| formula | symmetry | functional | result |
|---|---|---|---|
| Sn4SeS3 | Pm | r²SCAN+rVV10 | single-crystal elastic constant C46 0.2 GPa |
| tetragonal Li2LaLuPd2Sn2 | P-4m2, tetragonal | DFT (r2SCAN) | density of states at the Fermi level with spin-orbit coupling 0.016 per eV per atom |